Simulation summary

Ga<sub>2</sub>IrHf<sub>2</sub> (#128); DFT (r2SCAN); enthalpy of formation: -0.8 eV per atom
SrCCl (C2/m); DFT (r2SCAN); V/N: 24 Å^3/atom
Al<sub>2</sub>Nb<sub>2</sub>Ti (#127); DFT (r2SCAN); average Ti Bader charge: 1.09 e; average Nb Bader charge: -0.04 e
Al<sub>5</sub>PdFeSr (#44); DFT (r2SCAN) (remark: metallic, and in good metals electrons carry most of the heat); ratio of bulk modulus to shear modulus: 1.53; v<sub>l</sub>: 5.67 km/s; shear sound velocity: 3.35 km/s; mean sound speed: 3.71 km/s; Debye characteristic temperature: 417 K; minimal lattice thermal conductivity (k<sub>min</sub>): 0.98 W/mK
NaKCsSb (#164); r²SCAN+rVV10; absolute value of eQV_zz/h at the potassium nucleus: 0.922 MHz; highest K NQR frequency: 0.461 MHz; Na-site V<sub>zz</sub>: 1.76 ×10²¹ V/m²; EFG asymmetry (Na): 0.00; absolute value of eQV_zz/h at the sodium nucleus: 4.42 MHz; highest Na NQR frequency: 2.21 MHz
SiH<sub>2</sub>ClF (#36); r²SCAN+rVV10; V/N: 16 Å^3/atom
Sn<sub>4</sub>In<sub>4</sub>Mg<sub>3</sub> (#12); DFT (r2SCAN); resistivity–mean free path product along the worst axis: 17.4 ×10⁻¹⁶ Ω m²
In2Te5(I) (Cc); hybrid DFT (HSE06); theoretical direct band gap: 1.64 eV; theoretical band gap including spin-orbit coupling: 1.23 eV; theoretical lowest direct bandgap including spin-orbit interaction: 1.44 eV
NiCaGe (#12); DFT (r2SCAN); ratio of absorption cross-section to particle volume for a small sphere suspended in water at wavelengths of 400 to 700 nm: 24 μm²/μm³; ratio of absorption cross-section to particle volume for a small sphere suspended in water at wavelengths of 700 to 1350 nm: 6.6 μm²/μm³
Ru<sub>6</sub>VTa<sub>5</sub> (#71); DFT (r2SCAN); volume scaling exponent of the magnetic moment: 5.42; bulk modulus: 255 GPa
AuCo<sub>2</sub>Sc<sub>4</sub> (#166); DFT (r2SCAN); V/N: 18 Å^3/atom
Ru<sub>2</sub>FeBa<sub>3</sub>O<sub>9</sub> (#186); r²SCAN+U; 5p orbital population per Ba atom (occupied states): 5.9; occupied Ba 5p band center relative to the Fermi level: -11.80 eV; 3d orbital population per Fe atom (occupied states): 5.7; occupied Fe 3d band center relative to the Fermi level: -6.43 eV; 4d orbital population per Ru atom (occupied states): 5.7; occupied Ru 4d band center relative to the Fermi level: -4.26 eV
C<sub>20</sub>H<sub>39</sub>N<sub>5</sub>O<sub>7</sub> (#1); hybrid DFT (HSE06); theoretical band gap: 5.9 eV
Co<sub>4</sub>Zr<sub>3</sub>Sc (#47); DFT (r2SCAN); V/N: 16 Å^3/atom
CdCoKH<sub>6</sub> (#149); DFT (r2SCAN); V/N: 12 Å^3/atom
AuRhFe<sub>2</sub> (#123); DFT (r2SCAN); average Fe Bader charge: 0.65 e; average Rh Bader charge: -0.45 e; average Au Bader charge: -0.84 e